Calculated properties

Formula  Space group  Functional  Volume [Å³/atom]
Al8Os15Ta9  F-43m  r²SCAN  15
TiZr2N4  Pnma  r²SCAN  11
Co2MoTiGe2  P-4m2  r2SCAN+rVV10  14
WInMn2O6  P1  r2SCAN+U  12
BiOS  P-1  r2SCAN+rVV10  20
AlPtBiSe4  C2/m  r2SCAN+rVV10  22
WGa2N4  Pmn21  r²SCAN  12
Cs2KCr3H12  Pmna  r2SCANh  14